DFT results

RPBE//r²SCAN+rVV10 run on clean GaSb(110), reaction Te (adatom) + Sb (top layer) → Te (top layer) + Sb (adatom) (an adatom's exchange into the top layer), 1.58 nm² cell (remark: not checked against measurements; a spin crossing wasn't calculated; a structure isn't fully relaxed; its electronic state is in doubt) finished: activation barrier relative to an intermediate = 0.91 eV, barrier for the back reaction out of an intermediate = 1.09 eV
r²SCAN+rVV10 run on α-cristobalite SiO2(101) slab terminated by 4.9 single Si–OH groups per nm² of surface, etch step (*O)2SnF2 + H2O(g) → (*O)SnF2(OH) + *OH (H2O breaking the Sn-O back bond; once the site has reacted with 1 HF; Sn in place of the reacting Si atom; the site also has a dative bond to *OH), simulation box with 1.63 nm² in-plane area (remark: this method missed its lab check on barriers; the saddle covers only part of the step) finished: activation barrier relative to the adsorbed reactants = 1.54 eV, ΔETS vs. isolated reactants = 0.37 eV, Ea (reverse) = 0.67 eV
optB88-vdW//r²SCAN+rVV10 run on hydrogen-terminated silicon (110) surface with one H atom on each topmost Si, reaction Si-H* + BCl3 → Si-BCl2* + HCl, 1.25 nm² of surface per supercell (remark: r2SCAN+rVV10 missed its lab check on barriers) finished: activation energy from the adsorbed state = 1.92 eV, saddle-point energy relative to the isolated reactants = 1.54 eV
r²SCAN on r²SCAN+rVV10 geometries run on non-crystalline Zr2Al2O7, reaction Al-O + NH3 → Al-NH2 + H-O of one molecule with one Al-O bond, one scissile bond of 1.79 Å chosen for a low-energy product, 4 O around the attacked Al, 2 Al and 1 Zr around the leaving O at 112° and 135° to the scissile bond (remark: barely checked against measurements; a learned potential made the glass; other bonds change too; probably about 0.2 eV too low, to judge by coupled cluster on molecules; the search is unsure in glasses with a metal; includes the molecule's move from another atom, where it may react more easily; the attacked bond doesn't fully break) finished: barrier height from the molecule's lowest-energy configuration adjacent to the bond = 1.00 eV
r²SCAN+rVV10 run on 4H-SiC(11-20), otherwise H-terminated, reaction SiCl2(g) → SiCl2* (addition to dangling bonds; the Si atom bridges the two sites) at two bonded surface atoms (bare Si and bare C), slab model with a 1.07 nm² lateral cell (remark: this method missed its lab check on barriers; no saddle was found) finished: activation energy relative to the initial point of the path = 0.00 eV
RPBE//r²SCAN+rVV10 run on hydrogen-terminated Ge(110) surface, reaction H* + H* → H2(g) (recombinative desorption) at two bonded surface atoms (Ge-H and Ge-H), slab model with a 1.36 nm² lateral cell (remark: r2SCAN+rVV10 missed its lab check on barriers) finished: barrier height = 2.18 eV, reverse barrier from the adsorbed products = 1.31 eV
r²SCAN+rVV10 run on clean silicon (001) surface with a 2×1 reconstruction, reaction AsH3(g) → AsH2* + H* (dissociative adsorption) at the two atoms of one dimer (bare Ge and bare Ge), slab model with a 2.36 nm² lateral cell (remark: this method missed its lab check on barriers; the adsorbed state is at another site) finished: activation barrier relative to the adsorbed state = 0.81 eV
rev-vdW-DF2//r²SCAN+rVV10 run on amorphous MoO3 with 4.1 OH/nm² (model of the native oxide on Mo), reaction O-H* + Ru(dmpd)2 → O-Ru(dmpd)* + Hdmpd (Ru(dmpd)2 = bis(2,4-dimethylpentadienyl)ruthenium), 1.46 nm² of surface per supercell (remark: r2SCAN+rVV10 missed its lab check on barriers; a structure isn't fully relaxed; from a constrained structure, not a true saddle; includes a surface proton's move; its electronic state is in doubt; one patch of a glass that a learned potential made) finished: activation energy from the adsorbed state = 1.35 eV
ωB97M-V//r²SCAN+rVV10 run on hydroxylated α-Al2O3(0001) with 15.3 bridging OH/nm², reaction O-H* + HfCl4 → O-HfCl3* + HCl (first ligand exchange), slab model with a 1.37 nm² lateral cell (remark: r2SCAN+rVV10 missed its lab check on barriers) finished: activation barrier relative to the adsorbed state = 1.20 eV, energy of the transition state above the separated reactants = -1.65 eV
HSE06-D3(BJ)//r²SCAN+rVV10 with a CCSD(T) cluster correction run on β-Si3N4(0001) with 6.0 Cl and 6.0 NH per nm², etch step (*N)2(*NH)SiCl + HCl(g) → (*N)2SiCl2···*NH2 (HCl adding across the Si-N back bond (to *NH)), 1.50 nm² cell (remark: r2SCAN+rVV10 missed its lab check on barriers) finished: activation barrier relative to the adsorbed reactants = 2.13 eV, ΔETS vs. isolated reactants = 1.97 eV, Ea (reverse) = 0.10 eV, overall activation energy (maximum energy increase from any state to any subsequent state) = 2.13 eV
rev-vdW-DF2//r²SCAN+rVV10 run on clean copper (111) surface, reaction Et* → CH2=CH2* + H* (ligand's decomposition on a metal; following C2H6 → Et* + H), slab model with a 0.88 nm² lateral cell finished: barrier height = 0.75 eV, energy barrier of the reverse step = 0.43 eV
r²SCAN+rVV10 run on hydrogen-free a-SiOC containing 9 at.% carbon (Si42C10O64 cell), reaction Si-O + NH3 → Si-NH2 + H-O of one molecule with one Si-O bond, averaged over 3 representative bonds (remark: barely checked against measurements; the glass is a bond-switching model; probably about 0.2 eV too low, to judge by coupled cluster on molecules; at some sites the attacked bond doesn't fully break; at some sites it includes the molecule's move from another atom, where it may react more easily) finished: barrier height from the molecule's lowest-energy configuration adjacent to the bond = 2.03 eV
r²SCAN+rVV10 run on otherwise H-terminated GaN(0001) with one Mg atom substituted at the nearest equivalent top-layer site not bonded to the reaction site, reaction CH3* + H* → CH4(g) (recombinative desorption) at two neighbouring top atoms (Ga-CH3 and Ga-H), 3/4 ML H, 1.05 nm² supercell (remark: this method missed its lab check on barriers; a higher saddle may lie on the way; a lower path may exist; other bonds change too; the surface rearranged as it relaxed) finished: barrier height = 2.47 eV, reverse barrier from the adsorbed products = 2.85 eV
RPBE//r²SCAN+rVV10 run on bare TiN(100), reaction Ru(chd)(CO)3 → C9H7O3Ru* + H* (by C-H scission, with the H going to the surface's N; Ru(chd)(CO)3 = tricarbonyl(1,3-cyclohexadiene)ruthenium), 1.16 nm² cell (remark: r2SCAN+rVV10 missed its lab check on barriers) finished: activation energy from the adsorbed state = 1.60 eV, saddle-point energy relative to the isolated reactants = 2.28 eV
rev-vdW-DF2//r²SCAN+rVV10 run on Ru(0001) (clean surface), reaction Ta(NMe2)5 → Ta(NMe2)4* + NMe2* (Ta(NMe2)5 = pentakis(dimethylamido)tantalum), 1.01 nm² of surface per supercell (remark: r2SCAN+rVV10 missed its lab check on barriers; crowded by its periodic images) finished: activation energy from the adsorbed state = 0.08 eV, saddle-point energy relative to the isolated reactants = -1.60 eV
r²SCAN+rVV10 run on hydroxylated m-ZrO2(-111) slab carrying 4.5 bridging OH per nm², reaction O-H* + RuO4 → O-RuO3(OH)*, 1.33 nm² of surface per supercell (remark: this method missed its lab check on barriers; includes a rearrangement of the surface) finished: activation energy from the adsorbed state = 1.02 eV